Simulation summary

β-lithium nitride / DFT (r2SCAN) / splitting of the top two valence bands 0.00 eV
GaZnRuNi (space group Pmmm) / DFT (r2SCAN) / occupation n_4s per Ga atom 1.2 / occupied Ga 4s band centre relative to EF -7.39 eV / occupation n_4p per Ga atom 2.4 / occupied Ga 4p band centre relative to EF -4.08 eV
Sn2IrRhSr (space group P4/nmm) / DFT (r2SCAN) / interband part of Im ε(ω) at a photon energy of 3 eV 7.6 / interband part of Im ε(ω) at a photon energy of 5 eV 5.6
CuNiZrSi2 (space group I-4m2) / DFT (r2SCAN) / modulus of rigidity (G) 93.1 GPa / modulus of elasticity in tension 237 GPa / Poisson's ratio 0.27 / ρ 6.46 g cm⁻³ / bulk modulus −V(∂P/∂V) 171 GPa / AU 0.13
Sr2SnO4 (space group Pbam) / DFT (r2SCAN) / strontium electric field gradient (Vzz) -9.08 ×10²¹ V/m² / EFG asymmetry parameter η at the Sr site 0.03 / Sr NQCC (absolute value) 67.0 MHz / maximum strontium nuclear quadrupole resonance (NQR) frequency 11.2 MHz / tin electric field gradient (Vzz) -15.9 ×10²¹ V/m² / EFG asymmetry parameter η at the Sn site 0.68
CrCmS3 (space group Pnma) / DFT (r2SCAN) / centroid of the occupied S 3p PDOS (E_VBM = 0) -3.28 eV
Tl3RuBr7 (space group P1) / r2SCAN+rVV10 / occupation n_6s per Tl atom 1.9 / centroid of the occupied Tl 6s PDOS (E_VBM = 0) -4.07 eV / occupation n_6p per Tl atom 0.8 / occupation n_4d per Ru atom 6.5 / centroid of the occupied Ru 4d PDOS (E_VBM = 0) -3.06 eV / occupation n_4p per Br atom 5.3
V4GeAsN2 (space group P-6m2) / DFT (r2SCAN) / interband part of Im ε(ω) at a photon energy of 0.5 eV 47 / interband part of Im ε(ω) at a photon energy of 0.75 eV 43 / interband part of Im ε(ω) at a photon energy of 1 eV 43 / interband part of Im ε(ω) at a photon energy of 1.25 eV 41 / interband part of Im ε(ω) at a photon energy of 1.5 eV 35 / interband part of Im ε(ω) at a photon energy of 2 eV 21
Pb2MgEu (space group P4/mmm) / DFT (r2SCAN) / plasma energy 4.61 eV / Fermi-surface rms average of vF 6.86 ×10⁵ m/s / ρ·λ 16.8 ×10⁻¹⁶ Ω m² / minimum plasma energy ħω_p 4.53 eV / maximum plasma energy ħω_p 4.76 eV / electrical resistivity times electron mean free path (ρ·λ) for transport along the best axis 15.4 ×10⁻¹⁶ Ω m²
Bi2SnIn6 (space group C2/m) / r2SCAN+rVV10 / CIELAB lightness 92 / a* value 0.00 / b* 2 / C* (CIELAB color) 2
Au3PdCa2 (space group Pmm2) / DFT (r2SCAN) / worst-axis ρ0λ 22.7 ×10⁻¹⁶ Ω m²
SrAl3(BO3)4 (space group R32) / DFT (r2SCAN) / nearest-neighbour bond length d(B–O) 1.35 Å / nearest-neighbour bond length d(Al–O) 1.83 Å / nearest-neighbour bond length d(Sr–O) 2.45 Å
CuIBr3 (space group P-1) / r2SCAN+rVV10 / copper electric field gradient (Vzz) -7.21 ×10²¹ V/m² / EFG asymmetry parameter η at the Cu site 0.13 / Cu NQCC (absolute value) 38.3 MHz / maximum copper nuclear quadrupole resonance (NQR) frequency 19.2 MHz / iodine electric field gradient (Vzz) 141 ×10²¹ V/m² / EFG asymmetry parameter η at the I site 0.39
Co2YAs2 (space group I4/mmm) / DFT (r2SCAN) / fractional change in magnetic moment per fractional change in volume 1.10 / bulk modulus −V(∂P/∂V) 129 GPa
Ti2YLaO6 (space group Pmc21) / r2SCAN+U / conduction-band effective mass 2.70 m0
HgCrCl2 (space group C2/m) / r2SCAN+U+rVV10 / volume per atom 25.3 A^3/atom